Simulation summary

CaCdNH (space group P63mc) was studied in DFT (PBEsol), where its formation energy per atom equals -0.4 eV/atom.